initially bare tetragonal SrTiO3(001), SrO-ended, after replacing 5.0 O per nm² by S, surface unit cell of 1.21 nm²
functional: r²SCAN+rVV10
mean Bader charge before the modification (surface Ti bonded to 1 S of the added atoms): 2.32 e
mean Bader charge after the modification (surface Ti bonded to 1 S of the added atoms): 2.26 e
mean length of the intact back bonds to O before the modification (surface Ti bonded to 1 S of the added atoms): 1.957 Å
mean length of the intact back bonds to O after the modification (surface Ti bonded to 1 S of the added atoms): 1.938 Å

initially bare hexagonal La2O3(0001), after adsorbing 3.3 HF per nm², 1.20 nm² cell
functional: r²SCAN+rVV10
remark: a rebuilt layer, which a real surface needn't reach
mean Bader charge before the modification (surface O bonded to 1 H of the added atoms): -1.38 e
mean Bader charge after the modification (surface O bonded to 1 H of the added atoms): -1.32 e
mean length of the intact back bonds to La before the modification (surface O bonded to 1 H of the added atoms): 2.347 Å
mean length of the intact back bonds to La after the modification (surface O bonded to 1 H of the added atoms): 2.622 Å